PBE+D3(BJ) run on AgGaSeTe (R3m), on the lattice of InGaSeTe finished: D(E) averaged from about 0.2 eV below to about 0.2 eV above E_F = 0.797 states/eV per atom, Fermi velocity averaged over the Fermi surface = 3.875 10⁵ m/s
LDA run on Sb2TiScO6 (I4/m, #87), at a pressure of 12 GPa finished: lattice constant a = 5.317 angstrom, c-axis lattice parameter = 7.873 angstrom, calculated density = 6.451 g/cm³, avg. NN distance r_NN = 2.014 angstrom, average of the 6 shortest interatomic distances from the Sc site = 2.025 angstrom